Calculated properties

Calculations on atomic N adsorbed on Mo(110) precovered with 10.7 CO per nm² (1.12 nm² cell) with r2SCAN+rVV10//rev-vdW-DF2 (remark: the same calculation in rev-vdW-DF2 missed its lab check on clean surfaces) yield a formation energy (against NH3(g) and H2(g)) of 0.00 eV and a change in adsorption energy from the clean surface (positive if weaker) of 0.95 eV. With DFT-r2SCAN, we obtain for interstitial Zn near the interface of amorphous SiO2 on amorphous InGaZnO4 (model 2) (3.9 Å into the amorphous SiO2 from interface 2, bonded to 3 O at charge +2, unbonded at charge 0, Fermi level at the VBM of amorphous InGaZnO4, against hcp Zn) (remark: one site in one model; a lower electronic state wasn't relaxed; not checked against measurements) a formation energy (charge 0) of 1.49 eV. Calculations on Ir(CH2CHCHCH2)Cp adsorbed on Ir(211) precovered with 1.6 (Cp) per nm² (1.82 nm² cell) with optB88-vdW//rev-vdW-DF2 (remark: the same calculation in rev-vdW-DF2 missed its lab check on clean surfaces) yield a formation energy (against Ir(CH2CHCHCH2)Cp(g)) of -3.85 eV and a change in adsorption energy from the clean surface (positive if weaker) of 0.44 eV. Calculations on interstitial H near the interface of HfO2/SiO2 on Si0.5Ge0.5(001) strained to Si (1.3 Å into the amorphous SiO2 from interface 1, the upper (001) face of Si0.5Ge0.5 against SiO2, bonded to 1 Si at charge +1, bonded to 1 Si at charge -1, Fermi level at the VBM of Si0.5Ge0.5, against H2 molecules) with DFT-r2SCAN (remark: one site in one model; its rebonding leaves an atom further out short of a bond; not converged with the cell's size; not checked against measurements) yield a formation energy (charge +1) of 0.83 eV. With DFT-r2SCAN, we obtain for O_i point defect near the interface of a-HfO₂ on a-InGa₃Zn₂O₈ (0.3 Å into the amorphous InGa3Zn2O8 from interface 1, bonded to 1 O + 2 Zn at charge +1, bonded to 2 Hf + 2 Zn at charge -2, Fermi level at the VBM of amorphous InGa3Zn2O8, against O2 molecules) (remark: one site in one model; includes a wider rearrangement of the stack; not checked against measurements) a formation energy (charge -1) of 1.94 eV and a formation energy (charge -2) of 2.71 eV. With DFT-HSE06, we obtain for an O vacancy near the interface in HfO₂/SiO₂/Si(110) (0.3 Å into the amorphous SiO2 from interface 2, the first interface of SiO2 with HfO2, at a site bonded to 1 Hf + 1 Si, Fermi level at the VBM of Si, against O2 molecules) (remark: one site in one model; not checked against measurements) a formation energy (charge 0) of 5.39 eV. With DFT-r2SCAN, we obtain for an O vacancy near the interface of SiO2 on Si3N4 (model 2) (1.3 Å into the amorphous SiO2 from interface 1, at a site bonded to 2 Si, Fermi level at the VBM of amorphous Si3N4, against O2 molecules) (remark: one site in one model; not checked against measurements) a formation energy (charge 0) of 6.02 eV. With rev-vdW-DF2, we obtain for SiH₂Cl adsorbed on Si-terminated IrSi(011) (axes b < a < c) with 19.1 Ir per nm² adsorbed beforehand (1.57 nm² surface supercell) (remark: this method missed its lab check on clean surfaces; an adsorbed state may be short-lived) a formation energy (against SiH4(g), HCl(g) and H2(g)) of -2.58 eV and a change in adsorption energy from the clean surface (positive if weaker) of -0.15 eV. Calculations on La_Al defect near the interface between amorphous Al₂O₃ and the amorphous InGa₃Zn₂O₈ beneath it (0.4 Å into the amorphous InGa3Zn2O8 from interface 1, at a site bonded to 5 O, Fermi level at the VBM of amorphous InGa3Zn2O8, against double hcp La and fcc Al) with DFT-HSE06 (remark: one site in one model; a hybrid's energy for a metal is a doubtful reference; not checked against measurements) yield a formation energy (charge +1) of 0.60 eV. Calculations on adsorbed CCCHC(O)CO on Rh(100) with optB88-vdW//rev-vdW-DF2 (remark: the same calculation in rev-vdW-DF2 missed its lab check) yield a formation energy (against CH4(g), H2O(g) and H2(g)) of 6.40 eV. With HSE06 (relaxed in HSE06), we obtain for F on O's site in amorphous InGaZnO4 (at an O site originally bonded to Ga at 1.83 Å, Ga at 1.85 Å, Zn at 1.96 Å, Fermi level at the conduction band minimum, against ½F2 and ½O2) (remark: a learned potential made the glass; not checked against measurements; one site in one model; includes a lasting rearrangement of the glass) a formation energy (charge +1) of -0.22 eV. With r2SCAN+rVV10//rev-vdW-DF2, we obtain for SiH₃SiH₂ adsorbed on Si-terminated TaSi₂(101̄2) precovered with 7.9 Br per nm² (1.53 nm² surface supercell) (remark: the same calculation in rev-vdW-DF2 missed its lab check on clean surfaces; the surface itself rearranges; an adsorbed state may be short-lived; the layer has a lower arrangement that the search missed; may include a further rebuilding of the surface) a formation energy (against SiH4(g) and H2(g)) of 0.66 eV. With rev-vdW-DF2, we obtain for HfNBr3 adsorbed on Hf/N-terminated HfN(100) (remark: this method missed its lab check) a formation energy (against Hf(s), HBr(g), NH3(g) and H2(g)) of -8.40 eV. Calculations on Hf on Si's site near the interface of monoclinic HfO2(001) on amorphous SiO2 (1.6 Å into the amorphous SiO2 from interface 2, at a site bonded to 4 O, Fermi level at the VBM of monoclinic HfO2, against hcp Hf and Si) with DFT-r2SCAN (remark: one site in one model; includes a wider rearrangement of the stack; its depth differs with its charge; not checked against measurements) yield a formation energy (charge +1) of 0.88 eV. With r2SCAN+rVV10//rev-vdW-DF2, we obtain for Pt(CH3)F5 adsorbed on Pt(111) (remark: the same calculation in rev-vdW-DF2 missed its lab check) a formation energy (against Pt(s), CH4(g), HF(g) and H2(g)) of 3.86 eV. With HISS, we obtain for P on Si's site near the interface of SiO2 on Si(001) (model 3) (1.5 Å into the amorphous SiO2 from interface 2, at a site bonded to 4 O, Fermi level at the VBM of Si, against black P and Si) (remark: one site in one model; includes a wider rearrangement of the stack; not converged with the cell's size; not checked against measurements) a formation energy (charge -1) of 6.36 eV.